Computed values

The reaction Ti-O + H2O → Ti-OH + H-O of one molecule with one Ti-O bond in glassy SrTiO₃ (at one 1.78 Å bond picked as typical, with the attacked Ti bonded to 4 O, and the leaving O to 1 Ti and 3 Sr at angles of 99°, 108° and 133° to the bond, before the molecule comes) was studied in r2SCAN+rVV10 (remark: a learned potential made the glass), where its Bader charge of the attacked Ti equals 2.15 e and its Bader charge of the leaving O equals -1.27 e.